Computed values

Task: estimate the PBE result for TaNb2VO8 (No. 2).
Answer: density ρ 6.448 g/cm3, mean nearest-neighbour distance 2.023 Å, lattice parameter a 4.824 Å, b 5.690 Å, unit-cell edge length c 5.693 Å and mean bond length at the Nb site for 6-fold coordination 2.035 Å

Q: What does PBEsol give for CdMg3SeTe2S (No. 25)?
A: The density ρ is 3.968 g/cm3, the mean nearest-neighbour distance is 2.593 Å, the lattice parameter a is 4.356 Å, the b is 8.717 Å, the unit-cell edge length c is 6.078 Å and the mean bond length at the Te site for 4-fold coordination is 2.760 Å.

Task: estimate the r²SCAN result for Sn2Si5C5 (No. 8).
Answer: density ρ 3.319 g/cm3, mean nearest-neighbour distance 1.892 Å, lattice parameter a 16.90 Å, b 2.916 Å, unit-cell edge length c 10.33 Å and conventional unit-cell parameter β 120.6 degrees

Task: estimate the r²SCAN result for Mo2ZrTi2N5 (No. 12).
Answer: density ρ 7.211 g/cm3, mean nearest-neighbour distance 2.074 Å, lattice parameter a 9.782 Å, b 4.300 Å, unit-cell edge length c 6.840 Å and conventional unit-cell parameter β 134.1 degrees

Task: estimate the LDA result for HfGeSi2N4O2 (P1).
Answer: density ρ 4.798 g/cm3, mean nearest-neighbour distance 1.708 Å, lattice parameter a 5.102 Å, b 5.522 Å, unit-cell edge length c 5.557 Å and mean bond length at the Ge site for 4-fold coordination 1.813 Å

Task: estimate the PBEsol result for Fe4TeSeO12 (No. 65).
Answer: density ρ 6.032 g/cm3, mean nearest-neighbour distance 1.875 Å, lattice parameter a 6.212 Å, b 6.218 Å, unit-cell edge length c 8.866 Å and mean bond length at the Te site for 6-fold coordination 1.984 Å

Q: What does PBEsol give for Y2TaNbO8 (P-1)?
A: The density ρ is 6.184 g/cm3, the mean nearest-neighbour distance is 2.007 Å, the lattice parameter a is 4.952 Å, the b is 5.762 Å, the unit-cell edge length c is 5.821 Å and the mean bond length at the Nb site for 6-fold coordination is 1.996 Å.

Q: What does PBE give for Ti2SnSiO8 (No. 119)?
A: The density ρ is 4.614 g/cm3, the mean nearest-neighbour distance is 1.824 Å, the lattice parameter a is 6.433 Å, the unit-cell edge length c is 6.444 Å and the mean bond length at the Ti site for 4-fold coordination is 1.988 Å.

Q: What does PBE give for Mg3Hg3SeS5 (No. 8)?
A: The density ρ is 4.948 g/cm3, the mean nearest-neighbour distance is 2.510 Å, the lattice parameter a is 7.247 Å, the b is 12.55 Å, the unit-cell edge length c is 7.161 Å and the conventional unit-cell parameter β is 109.7 degrees.

Task: estimate the PBE result for CsRbO6Cl2 (R3m).
Answer: density ρ 3.048 g/cm3, mean nearest-neighbour distance 1.840 Å, lattice parameter a 6.238 Å, mean bond length at the Rb site for 9-fold coordination 3.191 Å and mean bond length at the Cs site for 9-fold coordination 3.258 Å

Q: What does LDA give for InScN2 (Pmmn)?
A: The density ρ is 6.720 g/cm3, the mean nearest-neighbour distance is 2.222 Å, the lattice parameter a is 3.221 Å, the b is 4.534 Å, the unit-cell edge length c is 6.355 Å and the mean bond length at the In site for 6-fold coordination is 2.294 Å.

Q: What does PBEsol give for MgCd3Zn2O6 (P3m1)?
A: The density ρ is 7.229 g/cm3, the mean nearest-neighbour distance is 2.210 Å, the lattice parameter a is 3.151 Å, the unit-cell edge length c is 15.71 Å, the mean bond length at the Mg site for 6-fold coordination is 2.152 Å and the mean bond length at the Cd site for 6-fold coordination is 2.330 Å.

Q: What does r²SCAN give for CoTiO3 (No. 148)?
A: The density ρ is 5.044 g/cm3, the mean nearest-neighbour distance is 1.905 Å, the lattice parameter a is 5.051 Å, the unit-cell edge length c is 13.84 Å and the mean bond length at the Co site for 6-fold coordination is 2.095 Å.
In experiments on CoTiO3 (R-3), the density is 5 g/cm³ (rhombohedral, 298 K) and a = 5.044, c = 13.961 Å (ilmenite).

Task: estimate the PBE result for AlInGaTe2S2 (No. 6).
Answer: density ρ 4.448 g/cm3, mean nearest-neighbour distance 2.529 Å, lattice parameter a 7.416 Å, b 3.992 Å, unit-cell edge length c 13.40 Å and conventional unit-cell parameter β 92.07 degrees

Q: What does PBEsol give for HfTiO4 (No. 88)?
A: The density ρ is 7.705 g/cm3, the mean nearest-neighbour distance is 1.893 Å, the lattice parameter a is 4.924 Å and the mean bond length at the Ti site for 4-fold coordination is 1.847 Å.
In experiments on HfTiO4 (Pbcn), the density is 7.21 g/cm³.

Q: What does PBEsol give for ScTiBiAlO6 (R3)?
A: The density ρ is 6.246 g/cm3, the mean nearest-neighbour distance is 1.979 Å, the lattice parameter a is 5.380 Å, the unit-cell edge length c is 13.51 Å, the mean bond length at the Sc site for 6-fold coordination is 2.127 Å and the mean bond length at the Ti site for 6-fold coordination is 2.027 Å.

Task: estimate the PBEsol result for InGaPSb (No. 6).
Answer: density ρ 5.200 g/cm3, mean nearest-neighbour distance 2.521 Å, lattice parameter a 7.350 Å, b 4.223 Å, unit-cell edge length c 14.08 Å and conventional unit-cell parameter β 99.65 degrees

Task: estimate the PBEsol result for Ba6SiGeO10 (I-42m).
Answer: density ρ 6.048 g/cm3, mean nearest-neighbour distance 2.132 Å, lattice parameter a 7.227 Å, unit-cell edge length c 11.40 Å, mean bond length at the Ge site for 4-fold coordination 1.764 Å and mean bond length at the Si site for 4-fold coordination 1.655 Å

Q: What does PBEsol give for Ca2PbTiO6 (No. 87)?
A: The density ρ is 5.761 g/cm3, the mean nearest-neighbour distance is 2.057 Å, the lattice parameter a is 5.543 Å, the unit-cell edge length c is 8.091 Å and the mean bond length at the Ca site for 8-fold coordination is 2.606 Å.

Task: estimate the PBEsol result for MgCd3Zn4O8 (P3m1).
Answer: density ρ 5.818 g/cm3, mean nearest-neighbour distance 2.001 Å, lattice parameter a 6.727 Å, unit-cell edge length c 5.470 Å, mean bond length at the Cd site for 4-fold coordination 2.169 Å and mean bond length at the Mg site for 4-fold coordination 1.959 Å

Q: What does PBE give for AuCu2AsSeS3 (No. 8)?
A: The density ρ is 5.683 g/cm3, the mean nearest-neighbour distance is 2.342 Å, the lattice parameter a is 7.903 Å, the b is 7.841 Å, the unit-cell edge length c is 5.415 Å and the conventional unit-cell parameter β is 90.52 degrees.

Task: estimate the PBE+D3(BJ) result for Bi4Sb4S6TeSe5 (No. 6).
Answer: density ρ 6.427 g/cm3, mean nearest-neighbour distance 2.791 Å, lattice parameter a 6.989 Å, b 4.034 Å, unit-cell edge length c 18.82 Å and conventional unit-cell parameter β 97.16 degrees

Task: estimate the PBE result for Ga3Al3Sb3BiAs2 (Cm).
Answer: density ρ 4.979 g/cm3, mean nearest-neighbour distance 2.581 Å, lattice parameter a 7.452 Å, b 12.91 Å, unit-cell edge length c 7.454 Å and conventional unit-cell parameter β 109.4 degrees

Q: What does LDA give for Cd2Zn2TeSe3 (R3m)?
A: The density ρ is 5.819 g/cm3, the mean nearest-neighbour distance is 2.505 Å, the lattice parameter a is 4.160 Å, the unit-cell edge length c is 41.12 Å, the mean bond length at the Te site for 4-fold coordination is 2.676 Å and the mean bond length at the Se site for 4-fold coordination is 2.524 Å.

Q: What does PBE give for YScAl2Ga2N6 (Pmm2)?
A: The density ρ is 5.366 g/cm3, the mean nearest-neighbour distance is 2.086 Å, the lattice parameter a is 3.065 Å, the b is 4.510 Å, the unit-cell edge length c is 9.208 Å and the mean bond length at the Sc site for 6-fold coordination is 2.232 Å.

Task: estimate the PBE result for Fe4Pt4NiPd3 (No. 1).
Answer: density ρ 13.45 g/cm3, mean nearest-neighbour distance 2.610 Å, lattice parameter a 5.433 Å, b 5.437 Å, unit-cell edge length c 7.101 Å and mean bond length at the Ni site for 12-fold coordination 2.708 Å

Q: What does PBEsol give for GeCSi3 (No. 8)?
A: The density ρ is 3.450 g/cm3, the mean nearest-neighbour distance is 2.028 Å, the lattice parameter a is 12.00 Å, the b is 3.557 Å, the unit-cell edge length c is 8.765 Å and the conventional unit-cell parameter β is 119.6 degrees.

Task: estimate the PBEsol result for BaSr2Zr2Nb2O12 (No. 160).
Answer: density ρ 5.432 g/cm3, mean nearest-neighbour distance 2.135 Å, lattice parameter a 5.769 Å, unit-cell edge length c 27.77 Å, mean bond length at the Sr site for 12-fold coordination 2.841 Å and mean bond length at the Ba site for 12-fold coordination 2.886 Å

Q: What does PBEsol give for Ca4SbAsSe (No. 156)?
A: The density ρ is 3.217 g/cm3, the mean nearest-neighbour distance is 2.920 Å, the lattice parameter a is 4.823 Å, the unit-cell edge length c is 11.17 Å, the mean bond length at the Sb site for 3-fold coordination is 3.003 Å and the mean bond length at the As site for 3-fold coordination is 2.850 Å.

Q: What does PBEsol give for PdPt3Se4S4 (P-1)?
A: The density ρ is 7.445 g/cm3, the mean nearest-neighbour distance is 2.303 Å, the lattice parameter a is 5.515 Å, the b is 5.656 Å, the unit-cell edge length c is 8.130 Å and the mean bond length at the Pd site for 4-fold coordination is 2.415 Å.

Q: What does PBE give for CSi5 (Amm2)?
A: The density ρ is 2.499 g/cm3, the mean nearest-neighbour distance is 2.097 Å, the lattice parameter a is 5.925 Å, the b is 3.584 Å, the unit-cell edge length c is 19.08 Å and the mean bond length at the C site for 4-fold coordination is 1.954 Å.

Q: What does PBEsol give for SnSiGe4N8 (No. 12)?
A: The density ρ is 6.381 g/cm3, the mean nearest-neighbour distance is 1.927 Å, the lattice parameter a is 10.13 Å, the b is 5.840 Å, the unit-cell edge length c is 5.896 Å and the conventional unit-cell parameter β is 125.0 degrees.